Crystal; Case; Theory; Remark; Result
Ga-Zn-O in the amorphous phase (Ga:Zn at. ratio 1:2); "O atom (bonded to 1 Ga and 3 Zn; 3.01 Å from the defect) at an O vacancy (charge 0; the missing O was bonded to 1 Ga and 2 Zn; nearest metals Ga at 1.5 Å, Zn at 1.5 Å, Zn at 2.1 Å, Ga at 3.2 Å and Zn at 3.4 Å)"; r²SCAN; "not checked against measurements; a learned potential made the glass; with the core hole its sign may differ"; "O 1s binding energy shift in the initial-state approximation, relative to the O mean in the pristine film 0.27 eV; ΔEB(O 1s, initial state) with respect to the same site in the defect-free cell -0.13 eV"
non-crystalline In–Ga–Zn oxide with [In]:[Ga]:[Zn] = 3:2:1; "O atom (bonded to 2 In and 1 Ga; 3.78 Å from the defect) at interstitial H (charge +1; as a hydroxyl; nearest metals In at 2.6 Å, In at 2.6 Å, Ga at 2.6 Å, Ga at 2.7 Å and In at 3.0 Å)"; LAK on r2SCAN geometries; "such values missed their lab check; a learned potential made the glass; the sign means little, as η is near 1"; ¹⁷O quadrupole coupling constant (C_Q) -3.35 MHz
a free-standing (001) film of 6 cation layers cut from polar orthorhombic (Pca21) Hf0.5Zr0.5O2; polar axis c, Hf and Zr in alternate planes, with 2 H2O taken up on each face per 26 Å² cell, faces named by its polarization as cut; LDA on r2SCAN+rVV10 geometries; "the same calculation in r2SCAN+rVV10 missed its lab check; the film left that phase as it relaxed, and what it became depends on the search; rough, as the bare film leaves this phase"; E_ads per H2O on the clean slab (negative if exothermic) -1.922 eV
ZnO (zinc oxide); Cu–S defect pair (CuZn–SO), global-minimum configuration found for each charge state; r²SCAN; not checked against measurements; "relaxation volume ΔV_rel of the +1 charge state, Fermi energy at the valence band edge 11.9 Å^3; charge-state +1 relaxation volume, Fermi level pinned to the conduction band edge 13.5 Å^3; dΔE_f/dε for (001) in-plane biaxial strain (positive in tension), q = +1, εF = 0 at the VBM -141 meV/%; dE_f/dε for uniaxial stress ∥ [100] (ε > 0 in tension, q = +1, EF = E_VBM, min. over orientations) -62 meV/%; formation energy change per unit tensile strain under [100] uniaxial stress, highest value over orientations, q = +1, EF at the valence band maximum -25 meV/%"
elementary step HCOOH* ⟶ COOH* + H* on a Ru(10-15) surface precovered with 2,3-dimethylbutadiene at 1.2 nm⁻²; 1.69 nm² cell, dmbd: 2,3-dimethylbutadiene; harmonic transition-state theory on optB88-vdW//rev-vdW-DF2; the same calculation in rev-vdW-DF2 missed its lab check on clean surfaces' barriers; log10 of the reverse rate coefficient in s⁻¹ per surface site at 300 °C, for unit coverages of the reacting species 2.7
calcium-doped HfO2 in the polar Pca2_1 phase, Ca on 6.25% of cation sites with compensating V_O on 3.12% of O sites; (001) film with εxx = εyy = 0% in the film plane, one Hf30Ca2O62 SQS supercell, homogeneous reversal via space group Pbcm, O atoms traversing the cation planes; DFT-LDA; "the same calculation in r2SCAN+rVV10 missed its lab check; real films switch at far lower fields"; "ideal coercive field from the steepest point of the switching energy profile, forward 19.9 MV/cm; intrinsic switching field from the maximum slope of the energy path, backward 19.8 MV/cm"
non-crystalline In–Ga–Zn oxide with [In]:[Ga]:[Zn] = 1:1:2; "Ga atom (bonded to 4 O; 2.54 Å from the defect) at interstitial H (charge -1; as a hydroxyl; nearest metals Zn at 2.4 Å, Zn at 2.5 Å, Zn at 2.5 Å, Ga at 2.5 Å and Zn at 2.9 Å)"; HSE06 on r2SCAN geometries; "such values missed their lab check; a learned potential made the glass; it may ionize in a larger cell; metals trap two of the electrons, and in HSE06 such forms are almost never as stable as charge +1"; NQCC C_Q for Ga-71 -18.5 MHz
gaseous Ru(vtms)(CO)3; name: tricarbonyl(vinyltrimethylsilane)ruthenium; ωB97X-D3(BJ); -; vibrational zero-point energy 4.955 eV
non-crystalline In–Ga–Zn oxide with [In]:[Ga]:[Zn] = 4:1:1; "O atom (neighbours In at 2.04 Å (which has 4 O), In at 2.07 Å (5 O), In at 2.15 Å (5 O); 2.82 Å from the defect) at interstitial H (charge -1; as H on metal; nearest metals Zn at 1.7 Å, In at 1.8 Å, Ga at 2.8 Å, In at 3.3 Å and In at 3.4 Å)"; LAK ΔSCF on r2SCAN geometries; "not checked against measurements; a learned potential made the glass; usually not the lowest form at this charge; without the cell's charged background, about 0.2 eV higher per unit of positive charge"; O 1s core-level binding energy shift relative to the O average in the defect-free film -0.09 eV
bare β-Ga2O3(010); band of the Ga-O stretch of O bonded to Ga and Mo (one mode per cell) at the reacting site after the step MoO2Cl2 → MoO2Cl* + Cl*, 1.4 nm² cell; GGA-PBEsol; "such values missed their lab check in r2SCAN+rVV10; other bonds also changed, which the equation doesn't show; the product may have lower forms"; wave number (harmonic) 479 cm⁻¹
amorphous In-Ga oxide (In:Ga = 1:2); O atom (neighbours Ga at 1.87 Å (which has 5 O), Ga at 2.06 Å (5 O), In at 2.24 Å (5 O), In at 2.51 Å (6 O)), defect-free, quenched sample 5, 1 eV broadening, energy scale calibrated to ZnO's measured peak; r2SCAN with a full core hole; "not checked against measurements; a learned potential made the glass"; "σ_peak (O K-edge absorption, 1st of 3 peaks) 0.91 Mb; absolute height of the 2nd of 3 peaks in the oxygen K-edge absorption spectrum 1.25 Mb; oxygen K-edge X-ray absorption cross section at peak 3 of 3 0.94 Mb"
additional O atom in a-TiB2; single model, ground-state site, Ti neighbours (1.96, 1.98, 1.99, 2.11, 2.11 Å), ZPE not included; PBEsol on rescaled r2SCAN geometries; "not checked against measurements; the glass itself settled at a site, which makes this unsure; a most stable site has a host atom moved to another place, and a lower one may have been missed; a learned potential made the glass"; energy change per atom on dissolving from triplet O2 gas into the most stable site -3.85 eV
CH3I* on Al-terminated Ni2Al3(10-11); -; RPBE//rev-vdW-DF2; the same calculation in rev-vdW-DF2 missed its lab check; "adsorption energy, with more negative values meaning stronger binding -0.20 eV; formation energy w.r.t. CH4(g) + HI(g) + H2(g) 0.53 eV"
SiHOC(CH3)(CHC(CH3)(O))* → SiH* + acac* on Rh(100); acac: acetylacetonate; rev-vdW-DF2; the barrier may be too low, as DFT didn't follow the whole path; "dTS(O-Si), breaking bond 2.29 angstrom; ν_imag of the transition state (magnitude, slab frozen) 69 cm⁻¹; net Bader charge of the adsorbate at the transition state 0.08 e; zero-point vibrational energy correction to the forward reaction barrier 0.00 eV"
β-phase ZrF4(-111); reaction ZrI2* + F* + HI(g) → ZrI3* + HF(g) at a top Zr atom (originally bonded to 6 F), surface unit cell of 1.80 nm²; HSE06-D3(BJ)//r2SCAN+rVV10; not checked against measurements; reaction energy of ligand uptake 0.32 eV
GaP (gallium phosphide); gallium–phosphorus divacancy (VGa–VP), charge state -2; r²SCAN; -; "⟨q_Bader⟩ over 4 Ga atoms at 4.0 Å from the defect centre 0.77 e; net Bader charge of one gallium atom located 4.7 Å from the centre of the defect 0.78 e; ⟨q_Bader⟩ over 2 Ga atoms at 4.8 Å from the defect centre 0.78 e"
one Hf atom on free-standing monolayer 1T-SnS2 with one S vacancy in the upper face; -; RPBE on r2SCAN+rVV10 geometries; "the same calculation in r2SCAN+rVV10 missed its lab check; a lower state that displaces an atom of the sheet isn't counted"; energy change from an adatom on the pristine sheet to the most stable site -2.25 eV
hydrolytic cleavage of the silicon–nitrogen bond of the SiCN model compound SiF3-N(CH3)SiH3 by H2O in an aqueous medium; extra explicit H2O: 3, medium: pure water, path: associative, not the lowest found; ωB97M-V/C-PCM//B3LYP-D4; "this method missed its lab check; rough, as a constrained structure stands in for a saddle; the vibrations don't confirm a saddle; a structure keeps a stray imaginary mode; ωB97M-V's Si-N barriers are far below those from measured etch rates"; overall free-energy barrier ΔG‡ (25 °C, largest climb from the reactants or any earlier minimum) 58.7 kJ mol⁻¹
C on Ga's site with added H near the interface of Si3N4 on the polar faces of GaN; 0.5 Å into the GaN from interface 1, the Ga face, (0001), of GaN against Si3N4; HSE; "one site in one model; includes a wider rearrangement of the stack; not checked against measurements"; energy to release H into an interstitial site 4.9 Å into GaN, Fermi level at the GaN conduction-band minimum 2.69 eV
adsorbate-free GaSb(110); etch step XeF2(g) → 2 F (each on 1 Ga) + Xe (near the surface, with no covalent bond to it) (XeF2 breaking its Xe-F bond), 1.58 nm² supercell; rev-vdW-DF2//r2SCAN+rVV10; not checked against measurements; E(product) − E(separated reactants) -4.80 eV
reaction of IrCl3 with SiHCl3 to form Ir(SiCl3)Cl2 and HCl in the gas phase; -; transition-state theory with Eckart tunneling on PW6B95-D3(BJ)//ωB97X-D3(BJ); "not checked against measurements; overstated, as the saddle lies below the reactants; strong spin-orbit coupling is left out"; "log10 rate constant (cm3 molecule-1 s-1, 100 °C, high-P limit) -9.8; log10 rate constant (cm3 molecule-1 s-1, 200 °C, high-P limit) -10.4; log10 rate constant (cm3 molecule-1 s-1, 300 °C, high-P limit) -11.1; log10 rate constant (cm3 molecule-1 s-1, 400 °C, high-P limit) -11.6"
AlAs (F-43m) with Ge on 1.56% of the As sites (3.4×10²⁰ cm⁻³); periodic array of neutral dopants, at the undoped r2SCAN lattice, no spin-orbit coupling; r²SCAN; "not checked against measurements; its carriers are neither clearly free nor bound"; "ratio of doped to undoped valence-band velocity, folding-corrected, at the level for one hole per dopant 0.82; unfolded valence-band spectral weight retained at the filling level for one hole per dopant atom 58 %; Ge share of the valence band at the Fermi level for one hole per dopant 16 %; fraction of undoped valence-band states on the atom that the dopant replaces, at EF for one hole per dopant 1.3 %"
surface reaction SiCl3I_ads → SiCl2I_ads + Cl_ads on tetragonal MoSi2(110) terminated by both Mo and Si atoms; -; optB88-vdW//rev-vdW-DF2; "the same calculation in rev-vdW-DF2 missed its lab check; the barrier may be too low, as DFT didn't follow the whole path"; "activation energy from the adsorbed reactant 0.31 eV; TS energy vs. gas-phase reactant -2.01 eV"
AlN (aluminum nitride); C–Hf defect pair (CN–HfAl), -1 charge state, S = 1/2, symmetry close to Cs; DD-PBE0 on HSE06 geometries; -; "integrated spin density summed over all Al sites 0.40 electrons; integrated spin density summed over all C sites 0.02 electrons; integrated spin density summed over all Hf sites 0.28 electrons; integrated spin density summed over all N sites 0.31 electrons"